First-principles data

[SevenNet-l3i5 (machine-learned potential)] YCaAsS in P4/mmm, No. 123 (remark: without LO-TO splitting): maximum zone-center phonon frequency (no LO-TO splitting) = 223 1/cm
[PBE] MoNbCN in P63mc, No. 186 (remark: without LO-TO splitting): maximum zone-center phonon frequency (no LO-TO splitting) = 664 1/cm
[PBEsol] AlCo2Nb in P4/mmm, No. 123 (remark: without LO-TO splitting): maximum zone-center phonon frequency (no LO-TO splitting) = 350 1/cm
[PBE] Pt2GeSi in Pmc21, No. 26 (remark: without LO-TO splitting): maximum zone-center phonon frequency (no LO-TO splitting) = 373 1/cm
[MEAM (force field)] PdFe in R-3m, No. 166 (remark: without LO-TO splitting): maximum zone-center phonon frequency (no LO-TO splitting) = 172 1/cm
[PET-OMAD-S (machine-learned potential)] MoB2 in P63/mmc, No. 194 (remark: without LO-TO splitting): maximum zone-center phonon frequency (no LO-TO splitting) = 751 1/cm
[PET-OMat-S+D3(BJ) (machine-learned potential)] Hf2Se3S in Cm, No. 8 (remark: without LO-TO splitting): maximum zone-center phonon frequency (no LO-TO splitting) = 292 1/cm
[PET-MAD-S 1.6 (machine-learned potential)] NbNaSeS in P-6m2, No. 187 (remark: without LO-TO splitting): maximum zone-center phonon frequency (no LO-TO splitting) = 391 1/cm
[PBEsol] Ga3InAl2Sb6 in Cm, No. 8 (remark: without LO-TO splitting): maximum zone-center phonon frequency (no LO-TO splitting) = 312 1/cm
[MACE-MPA-0+D3(BJ) (machine-learned potential)] Bi2Sb2Se3Te3 in C2/m, No. 12 (remark: without LO-TO splitting): maximum zone-center phonon frequency (no LO-TO splitting) = 183 1/cm
[MEAM (force field)] NiFe5 in R-3m, No. 166 (remark: without LO-TO splitting): maximum zone-center phonon frequency (no LO-TO splitting) = 298 1/cm
[MACE-MPA-0 (machine-learned potential)] CuSn4 in Ccce (remark: without LO-TO splitting): maximum zone-center phonon frequency (no LO-TO splitting) = 136 1/cm
[PET-OMat-S (machine-learned potential)] Zn4MgS5 in R3m, No. 160 (remark: without LO-TO splitting): maximum zone-center phonon frequency (no LO-TO splitting) = 384 1/cm
[PBEsol] CaMgC2N4 in C2/m (remark: without LO-TO splitting): maximum zone-center phonon frequency (no LO-TO splitting) = 2107 1/cm
[PBE] Ga5P4As in R3m, No. 160 (remark: without LO-TO splitting): maximum zone-center phonon frequency (no LO-TO splitting) = 368 1/cm
[PET-MAD-S 1.6 (machine-learned potential)] InGa2P2As in Imm2 (remark: without LO-TO splitting): maximum zone-center phonon frequency (no LO-TO splitting) = 349 1/cm
[PBEsol] Th2SiGe in Pmc21 (remark: without LO-TO splitting): maximum zone-center phonon frequency (no LO-TO splitting) = 271 1/cm
[PET-OMAD-S+D3(BJ) (machine-learned potential)] Sn2HfS6 in C2/m, No. 12 (remark: without LO-TO splitting): maximum zone-center phonon frequency (no LO-TO splitting) = 335 1/cm
[MACE-MPA-0+D3(BJ) (machine-learned potential)] Cd4MgSe3Te2 in R3m, No. 160 (remark: without LO-TO splitting): maximum zone-center phonon frequency (no LO-TO splitting) = 252 1/cm
[CHGNet 0.3.0 (machine-learned potential)] WRuO5 in Amm2, No. 38 (remark: without LO-TO splitting): maximum zone-center phonon frequency (no LO-TO splitting) = 737 1/cm
[MACE-MPA-0 (machine-learned potential)] GaAl2N2As in P21 (remark: without LO-TO splitting): maximum zone-center phonon frequency (no LO-TO splitting) = 576 1/cm
[PBE+D3] BiSbSTe2 in C2/m (remark: without LO-TO splitting): maximum zone-center phonon frequency (no LO-TO splitting) = 214 1/cm
[PET-OMat-S (machine-learned potential)] SnGeSi4 in P3m1, No. 156 (remark: without LO-TO splitting): maximum zone-center phonon frequency (no LO-TO splitting) = 472 1/cm
[PBEsol] GeSb2Se2Te2 in R-3m (remark: without LO-TO splitting): maximum zone-center phonon frequency (no LO-TO splitting) = 179 1/cm